{"compound": "amorphous-phase Al2O3", "system": "reaction Al-O + H2 → Al-H + H-O of one molecule with one Al-O bond, at one 1.72 Å bond picked for a low transition state, with the attacked Al bonded to 4 O, and the leaving O to 3 Al at angles of 127° and 148° to the bond", "method": "r2SCAN+rVV10", "remark": "a learned potential made the glass; other bonds change too; the attacked bond doesn't fully break; includes a lasting rearrangement of the glass; a higher saddle may lie on the way", "zero-point energy correction to the transition-state energy relative to the free gas and the empty glass [eV]": 0.11}